DFT results

At the r2SCAN meta-GGA level, Mg1 Na2 Pb1 (P4/nmm, tetragonal) shows a magnetic moment of 0.00 μB per atom.

According to r2SCAN meta-GGA, B1 Fe1 Mn1 (C2/m, monoclinic) has a magnetic moment of 0.00 μB per atom.

At the r²SCAN+rVV10 level, Cu2 Ge1 Ni1 P4 (P2₁/c, monoclinic) shows a magnetic moment of 0.00 μB per atom.

At the r²SCAN+rVV10 level, Ge1 La1 P2 (P1, triclinic) shows a magnetic moment of 0.00 μB per atom.

At the r²SCAN+rVV10 level, Pt1 S4 Sb2 (P-3m1, trigonal) shows a magnetic moment of 0.00 μB per atom.

At the r2SCAN meta-GGA level, Ag4 Ni1 Pa1 (P4/nmm, tetragonal) shows a magnetic moment of 0.00 μB per atom.

According to r2SCAN meta-GGA, Al2 Fe2 Mn1 (I4mm, tetragonal) has a magnetic moment of 1.57 μB per atom.

At the r²SCAN+rVV10 level, tin carbide (SnC) (R-3m, rhombohedral) shows a magnetic moment of 0.00 μB per atom.

According to r2SCAN meta-GGA, Cu3 Gd1 O3 (P2/c, monoclinic) has a magnetic moment of 0.00 μB per atom.

According to r2SCAN meta-GGA, Ag2 Ge1 In1 (Cmcm, orthorhombic) has a magnetic moment of 0.00 μB per atom.

At the r²SCAN+rVV10 level, ZnAu3GaSe4 (P2/m) (remark: the magnetic order is undecided) shows a magnetic moment of 0.02 μB per atom.

At the r2SCAN meta-GGA level, N2 Sr1 Ti1 (P2₁/c, monoclinic) shows a magnetic moment of 0.00 μB per atom.

According to r2SCAN meta-GGA, Mo9Si (P4/n) has a magnetic moment of 0.00 μB per atom.

At the r²SCAN+D4 level, La4SbO4I (P-1) shows a magnetic moment of 0.00 μB per atom.

According to r2SCAN meta-GGA, calcium nitride fluoride (Ca₂NF) (R-3m, rhombohedral) has a magnetic moment of 0.00 μB per atom.

At the r2SCAN meta-GGA level, Fe6NiRh4Ga (I-4m2) shows a magnetic moment of 1.87 μB per atom.

At the r2SCAN meta-GGA level, Ga8Si (P21/c) shows a magnetic moment of 0.00 μB per atom.

According to r2SCAN meta-GGA, O9 Pa2 Sn4 (C2/m, monoclinic) has a magnetic moment of 0.00 μB per atom.

According to r2SCAN meta-GGA, Cd4 In2 Li5 S12 V1 (P-4, tetragonal) has a magnetic moment of 0.00 μB per atom.

According to r2SCAN meta-GGA, Co1 Ga1 Mn2 Y2 (C2/m, monoclinic) has a magnetic moment of 1.19 μB per atom.

According to r²SCAN+rVV10, Mo1 Ni2 S5 (Pmn2₁, orthorhombic) (remark: the magnetic order is undecided) has a magnetic moment of 0.00 μB per atom.

According to r²SCAN+rVV10, P4 Ru3 Y1 (P2₁/m, monoclinic) (remark: the magnetic order is undecided) has a magnetic moment of 0.02 μB per atom.

At the r2SCAN meta-GGA level, Co6Ir (I4/mmm) shows a magnetic moment of 1.78 μB per atom.

At the r2SCAN meta-GGA level, In2 O5 Ta1 (Cmmm, orthorhombic) shows a magnetic moment of 0.00 μB per atom.

At the r2SCAN meta-GGA level, Ge1 In2 N4 Zn1 (Pc, monoclinic) shows a magnetic moment of 0.00 μB per atom.

According to r²SCAN+U, Fe11 O20 Ti4 (C2/c, monoclinic) has a magnetic moment of 1.03 μB per atom.

According to r2SCAN meta-GGA, Co1 Ir1 (R-3m, rhombohedral) has a magnetic moment of 0.00 μB per atom.

At the r2SCAN meta-GGA level, GeRu2O5 (C2/c) shows a magnetic moment of 0.25 μB per atom.

According to r2SCAN meta-GGA, Ga2 O5 Zn2 (C222₁, orthorhombic) has a magnetic moment of 0.00 μB per atom.

According to r²SCAN+rVV10, Se5 W1 (P2₁, monoclinic) has a magnetic moment of 0.00 μB per atom.

According to r2SCAN meta-GGA, Ba1 In4 Pd1 (Cmcm, orthorhombic) has a magnetic moment of 0.00 μB per atom.

At the r2SCAN meta-GGA level, K1 Na1 Np1 O3 (P-1, triclinic) (remark: the magnetic order is undecided) shows a magnetic moment of 0.50 μB per atom.